First-principles data

Task: estimate the r2SCAN+rVV10 result for ZrCp(NMe2)3 adsorbed on bare CoSi2(111), ending in a Si-Co-Si trilayer (coverage 0.91 per nm², intact) (remark: partly dissociated, with a bond stretched by over 18%).
Answer: surface deformation energy 0.25 eV

Task: estimate the r2SCAN+rVV10 result for CoCp2 adsorbed on hydroxylated monoclinic HfO2(001), with 7.6 bridging OH per nm² (coverage 0.95 per nm², intact).
Answer: surface deformation energy 0.09 eV, adsorbate preparation energy 0.05 eV, interaction energy of the deformed adsorbate and surface -0.87 eV and ΔE_c,nl on adsorption (nonlocal dispersion term) -0.50 eV

Task: estimate the r2SCAN+rVV10 result for HfCp(NMe2)3 adsorbed on fluorinated bixbyite In2O3(111), with 3.4 bridging F per nm² (coverage 0.56 per nm², intact) (remark: a bond of the surface opens).
Answer: surface deformation energy 1.41 eV, adsorbate preparation energy 1.97 eV, interaction energy of the deformed adsorbate and surface -6.02 eV and ΔE_c,nl on adsorption (nonlocal dispersion term) -1.03 eV

Q: What does r2SCAN+rVV10 give for O₂ on clean NiO(100) (coverage 0.73 per nm², intact) (remark: no Hubbard U)?
A: The surface deformation energy is 0.03 eV, the adsorbate preparation energy is 0.03 eV, the interaction energy of the deformed adsorbate and surface is -0.57 eV, the ΔE_c,nl on adsorption (nonlocal dispersion term) is -0.14 eV, the adsorption-induced change in zero-point energy is 0.04 eV and the highest harmonic wavenumber of the adsorbate is 1404 cm^-1.

Task: estimate the r2SCAN+rVV10 result for CHF₃/hydroxylated wz-ZnO(0001) with a bridging OH coverage of 5.6 nm⁻² (coverage 0.92 per nm², intact) (remark: the slab has an unscreened polarization field; a bond of the surface opens).
Answer: surface deformation energy 0.13 eV, adsorbate preparation energy 0.02 eV, interaction energy of the deformed adsorbate and surface -0.57 eV, ΔE_c,nl on adsorption (nonlocal dispersion term) -0.19 eV, adsorption-induced change in zero-point energy 0.01 eV and highest harmonic wavenumber of the adsorbate 3004 cm^-1

Q: What does r2SCAN+rVV10 give for RuCp2 adsorbed on amorphous Ta2O5 with 4.7 OH per nm² (coverage 0.79 per nm², intact) (remark: one small patch, and a learned potential made the glass; the surface is metastable, as it has a lower form)?
A: The surface deformation energy is 0.13 eV, the adsorbate preparation energy is 0.01 eV, the interaction energy of the deformed adsorbate and surface is -1.27 eV and the ΔE_c,nl on adsorption (nonlocal dispersion term) is -0.58 eV.

Q: What does r2SCAN+rVV10 give for CF₂ on an AlN(0001) slab with OH on three out of four top Al atoms and H₂O on the others (coverage 1.00 per nm², intact) (remark: the slab has an unscreened polarization field; the surface is metastable, as it has a lower form; at best metastable, as a reacted form is lower in r2SCAN+rVV10)?
A: The surface deformation energy is 0.13 eV, the adsorbate preparation energy is 0.01 eV, the interaction energy of the deformed adsorbate and surface is -0.57 eV, the ΔE_c,nl on adsorption (nonlocal dispersion term) is -0.15 eV, the adsorption-induced change in zero-point energy is 0.05 eV and the highest harmonic wavenumber of the adsorbate is 1198 cm^-1.

Task: estimate the r2SCAN+rVV10 result for B2H6 adsorbed on a free monolayer of WS2 (coverage 0.72 per nm², intact).
Answer: surface deformation energy 0.00 eV, adsorbate preparation energy 0.00 eV, interaction energy of the deformed adsorbate and surface -0.21 eV and ΔE_c,nl on adsorption (nonlocal dispersion term) -0.16 eV

Q: What does r2SCAN+rVV10 give for HfCp(NMe2)3 adsorbed on hydroxylated β-Ga2O3(010), with 5.8 terminal OH and 5.8 bridging OH per nm² (coverage 0.73 per nm², intact) (remark: at best metastable, as a reacted form is lower in r2SCAN+rVV10)?
A: The surface deformation energy is 0.14 eV, the adsorbate preparation energy is 0.12 eV, the interaction energy of the deformed adsorbate and surface is -1.52 eV and the ΔE_c,nl on adsorption (nonlocal dispersion term) is -0.70 eV.

Q: What does r2SCAN+rVV10 give for SiMe4 adsorbed on bare In0.5Ga0.5As(110) (coverage 0.69 per nm², intact) (remark: the alloy is an ordered stand-in)?
A: The surface deformation energy is 0.01 eV, the adsorbate preparation energy is 0.03 eV, the interaction energy of the deformed adsorbate and surface is -0.55 eV and the ΔE_c,nl on adsorption (nonlocal dispersion term) is -0.30 eV.

Q: What does r2SCAN+rVV10 give for NH2 adsorbed on fluorinated rutile GeO2(110), with 5.6 terminal F and 5.6 bridging F per nm² (coverage 0.93 per nm², intact)?
A: The surface deformation energy is 0.02 eV, the adsorbate preparation energy is 0.01 eV, the interaction energy of the deformed adsorbate and surface is -0.33 eV, the ΔE_c,nl on adsorption (nonlocal dispersion term) is -0.10 eV, the adsorption-induced change in zero-point energy is 0.05 eV and the highest harmonic wavenumber of the adsorbate is 3479 cm^-1.

Task: estimate the r2SCAN+rVV10 result for atomic N adsorbed on bare Nb(110) (coverage 0.81 per nm²).
Answer: surface deformation energy 0.59 eV, interaction energy of the deformed adsorbate and surface -8.32 eV, ΔE_c,nl on adsorption (nonlocal dispersion term) -0.13 eV, adsorption-induced change in zero-point energy 0.09 eV and highest harmonic wavenumber of the adsorbate 660 cm^-1

Q: What does r2SCAN+rVV10 give for Ti(OiPr)4 adsorbed on fluorinated monoclinic ZrO2(-111), with 18.0 F per nm² (coverage 0.56 per nm², intact) (remark: the surface is metastable, as it has a lower form; a bond of the surface opens)?
A: The surface deformation energy is 1.66 eV, the adsorbate preparation energy is 1.37 eV, the interaction energy of the deformed adsorbate and surface is -5.42 eV and the ΔE_c,nl on adsorption (nonlocal dispersion term) is -0.98 eV.

Task: estimate the r2SCAN+rVV10 result for SiH2(NEt2)2 adsorbed on bare β-Si3N4(0001) (coverage 0.67 per nm², intact) (remark: partly dissociated, with a bond stretched by over 18%; the surface is metastable, as it has a lower form; at best metastable, as a reacted form is lower in r2SCAN+rVV10).
Answer: surface deformation energy 1.81 eV, adsorbate preparation energy 5.14 eV, interaction energy of the deformed adsorbate and surface -11.63 eV and ΔE_c,nl on adsorption (nonlocal dispersion term) -0.84 eV

Task: estimate the r2SCAN+rVV10 result for XeF₂ adsorbed on bare rutile-phase TiO₂(110) (coverage 0.87 per nm², intact) (remark: at best metastable, as a reacted form is lower in r2SCAN+rVV10).
Answer: surface deformation energy 0.16 eV, adsorbate preparation energy 0.08 eV, interaction energy of the deformed adsorbate and surface -1.20 eV, ΔE_c,nl on adsorption (nonlocal dispersion term) -0.26 eV, adsorption-induced change in zero-point energy 0.02 eV and highest harmonic wavenumber of the adsorbate 564 cm^-1

Task: estimate the r2SCAN+rVV10 result for CoCp2 adsorbed on W(110), with half a layer of O in threefold hollows (2×1) (coverage 0.88 per nm², intact).
Answer: surface deformation energy 0.03 eV, adsorbate preparation energy 0.13 eV, interaction energy of the deformed adsorbate and surface -1.49 eV and ΔE_c,nl on adsorption (nonlocal dispersion term) -0.57 eV